Computed values

V2BeO4 [#14] by r²SCAN+U → V/N 9.4 Å³/atom
Al3Ca2C4 [#166] by r2SCAN → V/N 13.4 Å³/atom
Fe23O25 [#2] by r²SCAN+U → V/N 10.3 Å³/atom
BaCoS2O8 [#148] by HSE06 → V/N 12.9 Å³/atom